formula; symmetry; system; method; remark; magnetic moment per atom [μ_B/atom]
Fe₂RhAu; I4/mmm; -; MS-B86bl; -; 1.7
VPtS₂Se₂; C2/m; -; r2SCAN+D3(BJ); -; 0.2
Ir₂RhCo₃; P3m1; (11-20) slab, 6.6 Å thick film; HSE06; -; 1.2
ScTiCo₂; Fm-3m; -; r2SCAN; doubtful; 0.3
FeIr₃Zn₂; Cmmm; (010) slab, 19.0 Å thick film; PBEsol; -; 0.6
NbMoHf₂O₈; C222; -; LAK; -; 0.2
DyAgSn; P6₃mc; -; r2SCAN; -; 1.6
Co₃PdNi; R3m; (11-20) slab, 7.6 Å thick film; r2SCAN; -; 1.3
Pt₂NiCu₃; -; thin (001)-oriented layer, film thickness ~11 Å, plane indexed on the ordered lattice, Ru replacing the outermost Cu atoms; PBEsol; -; 0.3
SmCuSi; P6₃/mmc; -; r2SCAN; -; 1.8
MgMnZn6; Amm2; -; r2SCAN; -; 0.4
TiFeP; Pnma; (001) slab, 10.1 Å thick film; PBEsol; -; 0.2
Rh₂Pd₃; -; thin (0001)-oriented layer, approx. thickness: 11 Å, orientation: {111} (parent cubic basis), substitution: Co for outermost Rh; PBEsol; -; 1.0
FePd₂Au; P4/mmm; (110) slab, 3.9 Å thick film; HSE06; doubtful: the run may have ended in a false, metastable or unconverged electronic or spin state; 1.0
Ce₂Ni₂Sn; Immm; (001) slab, 7.7 Å thick film; PBEsol+SOC; -; 0.3
Ir2NiO6; P42/mnm; (001) surface, 13.9 Å film; HSE12s; -; 0.4
LaCoO₃ (lanthanum cobalt oxide); Pnma; (100) slab, 10.6 Å thick film; HSE06; -; 0.4
Sr2CoWO6; I4/m; (100) surface, 11.0 Å film; PBEsol; not the ground state; 0.3
Ni4Pd3Al; Fmmm; -; r2SCAN; -; 0.4
La₃FeC₃; Cmcm; (001) slab, 8.2 Å thick film; r2SCAN; -; 0.3
CrB2; R-3m; (11-20) surface, 8.7 Å film; TM; -; 0.2
Ru₂IrCo₄; R3m; (11-20) slab, 6.5 Å thick film; PBEsol; -; 0.9
MnFe₃PtPd; -; thin (110)-oriented layer, film thickness ~8 Å, plane indexed on the ordered lattice, Cr replacing the outermost Mn atoms; r2SCAN; -; 2.3
Fe5Co3Pd2; P4/mmm; -; PBEsol; -; 2.0